compound  symmetry  system  method  result
LaCuSb$_2$O$_7$Cl  #123  at 6 GPa  DFT (PBEsol)  magnetic moment 0.1 Bohr magnetons per atom
In$_5$Al$_3$As$_4$Sb$_4$  #160  -  hybrid DFT (HSE06)  calculated smallest valence-to-conduction band gap at the same k-point 0.162 eV